formula & space group & case & theory & remark & result \\
\hline
WTiSi2 & P2_1/m, No. 11 & - & r²SCAN+SOC & - & density of electronic states g(E) within roughly 0.2 eV on either side of the Fermi level 0.466 states/eV per atom \\
W4Cu3 & P6/mmm, No. 191 & - & PET-MAD-S 1.6 (machine-learned potential) & - & cell volume per atom 13.9 Å³ per atom \\
Ba2C & P4/nmm, No. 129 & - & DFT-HSE06 & - & calculated band gap 0.00 eV \\
CrSn2 & I4/mmm & - & DFT (LDA) & - & lowest optical phonon frequency at Γ (imaginary shown as negative) 134.4 1/cm \\
NiPtCu8 & P4/m, No. 83 & (001)-plane biaxial strain: +0.8% & DFT-PBEsol & - & cell volume per atom 11.7 Å³ per atom \\
ScCuGe & P-62m, No. 189 & - & DFT-r2SCAN & - & cell volume per atom 16.1 Å³ per atom \\
Ni3InSn2 & P6/mmm, No. 191 & - & PET-OMat-S (machine-learned potential) & - & second-order elastic constant C44 51.39 GPa; Hill-averaged Poisson ratio 0.309; longitudinal wave speed c_L in a polycrystal 4.639 km s⁻¹; polycrystalline shear wave velocity 2.440 km s⁻¹; θ_D from elastic constants 312.8 K \\
B2NP & P-4m2 & at 2 GPa & MS2 & - & cell volume per atom 8.6 Å³ per atom \\
calcium scandium oxide & Fd-3m, No. 227 & - & DFT-HSE06 & - & calculated band gap 5.57 eV \\
Fe2Co3Ge & P-3m1 & -3% uniaxial strain along [0001], other dimensions held & PBEsol+DMFT & - & calculated band gap 0.00 eV \\
Zr3NbGa2C2 & P3m1 & - & DFT-PBEsol & - & calculated band gap 0.00 eV \\
RbLiTlSb & R3m & - & WC & - & formation energy -0.38 eV/atom \\
BaScAu2 & P4/mmm, No. 123 & - & AM05 & - & density of electronic states g(E) within roughly 0.2 eV on either side of the Fermi level 0.844 states/eV per atom; average Fermi velocity 4.130 10⁵ m/s \\
Hg2GeTe4 & I-4, No. 82 & - & DFT-HSE06 & - & length of lattice vector a 6.161 Å; unit-cell edge length c 12.35 Å; density 6.975 g/cm3; mean nearest-neighbour (NN) spacing 2.677 Å; d_min(Te–first shell) 2.607 Å; maximum distance from Te to its first-shell neighbors 2.864 Å \\
Al2TaC3 & P-3m1, No. 164 & - & WC & - & density of electronic states g(E) within roughly 0.2 eV on either side of the Fermi level 0.302 states/eV per atom \\
Ta3W5 & Pmm2, No. 25 & - & N12 & - & formation energy 0.05 eV/atom \\
Au3GeBi2 & I4/mmm & - & DFT-PBEsol & - & density of electronic states g(E) within roughly 0.2 eV on either side of the Fermi level 0.429 states/eV per atom \\
Ag2HgSiS4 & I-42m, No. 121 & - & DFT-r2SCAN & - & formation energy -0.43 eV/atom \\
TiNb2TaC4 & Pmmm, No. 47 & - & PBEsol+DMFT & - & largest paramagnetic-state d-shell local moment at long times 0.072 μ_B; largest instantaneous d-electron local moment 1.648 μ_B; quasi-particle mass in units of the bare band mass 1.050 \\
InYAl & P6_3/mmc, No. 194 & - & DFT-HSE06 & - & calculated band gap 0.00 eV \\
AsTe2 & C2/m, No. 12 & [001]–[010] shear strain: +1.5% & PET-OMat-S (machine-learned potential) & without LO-TO splitting & ω_max(Γ) 207 1/cm \\
Hg3Zn4Se7 & R3 & - & Stillinger-Weber (force field) & without LO-TO splitting & ω_max(Γ) 319 1/cm \\
Sn2Pb3Si3 & R3m, No. 160 & - & vdW-DF3-opt1 & - & density of electronic states g(E) within roughly 0.2 eV on either side of the Fermi level 0.441 states/eV per atom \\
Zn5S2SeTe2 & Cm, No. 8 & (001)-plane biaxial strain: -2% & DFT-PBEsol & - & strain energy per atom 5.744 meV per atom; average in-plane stress (tensile positive) -2.032 GPa \\